{"compound": "Ga2Pd3Pt3Si", "space_group": "P-62m", "method": "DFT (PBE)", "calculated density [g cm⁻³]": 12.96, "energy relative to competing phases [meV atom⁻¹]": 12, "cohesive energy [eV/atom]": 4.80, "density of states at the Fermi level [per eV per atom]": 0.41}
{"compound": "KH3C2O6", "space_group": "R-3", "method": "r2SCAN+rVV10", "calculated density [g cm⁻³]": 2.09, "energy relative to competing phases [meV atom⁻¹]": 11, "cohesive energy [eV/atom]": 4.80}
{"compound": "HfI7TaTe", "space_group": "P-1", "method": "r2SCAN+D4", "calculated density [g cm⁻³]": 5.78, "energy relative to competing phases [meV atom⁻¹]": 43}
{"compound": "Cs2RbScCl6", "space_group": "P21/c", "method": "r2SCAN+rVV10", "calculated density [g cm⁻³]": 3.04, "cohesive energy [eV/atom]": 3.91}
{"compound": "F5Na2Ni", "space_group": "Immm", "method": "r2SCAN+U", "calculated density [g cm⁻³]": 3.32, "energy relative to competing phases [meV atom⁻¹]": 19}
{"compound": "BaPbF6", "space_group": "R-3", "method": "r2SCAN+rVV10", "calculated density [g cm⁻³]": 6.52, "cohesive energy [eV/atom]": 4.34}
{"compound": "NaVF3", "space_group": "Pnma", "method": "DFT (PBE)", "calculated density [g cm⁻³]": 3.44, "energy relative to competing phases [meV atom⁻¹]": 84, "cohesive energy [eV/atom]": 4.57}
{"compound": "DyNiO3", "space_group": "P21/c", "method": "r2SCAN+U", "calculated density [g cm⁻³]": 8.47, "energy relative to competing phases [meV atom⁻¹]": -25}
{"compound": "Br6Cs2GaSn", "space_group": "R3m", "method": "r2SCAN+rVV10", "calculated density [g cm⁻³]": 4.38, "cohesive energy [eV/atom]": 3.04}
{"compound": "CdCs2Ge", "space_group": "P6_3/mmc", "method": "DFT (r2SCAN)", "calculated density [g cm⁻³]": 3.41, "energy relative to competing phases [meV atom⁻¹]": 84, "cohesive energy [eV/atom]": 1.68, "density of states at the Fermi level [per eV per atom]": 0.57}
{"compound": "Cu2GeS4Zn", "space_group": "P-42m", "method": "DFT (r2SCAN)", "calculated density [g cm⁻³]": 4.21, "cohesive energy [eV/atom]": 3.29, "density of states at the Fermi level [per eV per atom]": 0.58, "measured": "Cu2GeS4Zn (orthorhombic, Pmn21): density = 4.34 g/cm³"}
{"compound": "Cl2F3Sb", "space_group": "Cm", "method": "r2SCAN+D4", "calculated density [g cm⁻³]": 3.24, "energy relative to competing phases [meV atom⁻¹]": 17}
{"compound": "C2OsSc2", "space_group": "Immm", "method": "DFT (r2SCAN)", "calculated density [g cm⁻³]": 8.51, "energy relative to competing phases [meV atom⁻¹]": 226, "cohesive energy [eV/atom]": 6.60, "density of states at the Fermi level [per eV per atom]": 0.30}
{"compound": "Ba2MnO2Sb2Zn2", "space_group": "I4/mmm", "method": "DFT (r2SCAN)", "calculated density [g cm⁻³]": 6.31, "cohesive energy [eV/atom]": 3.77, "density of states at the Fermi level [per eV per atom]": 0.044}
{"compound": "Ag2PbTe2", "space_group": "P-3m1", "method": "r2SCAN+rVV10", "calculated density [g cm⁻³]": 8.02, "cohesive energy [eV/atom]": 3.11}
{"compound": "As4Mn2Zn", "space_group": "Fd-3m", "method": "DFT (r2SCAN)", "calculated density [g cm⁻³]": 5.73, "energy relative to competing phases [meV atom⁻¹]": 161, "cohesive energy [eV/atom]": 2.96, "density of states at the Fermi level [per eV per atom]": 0.33}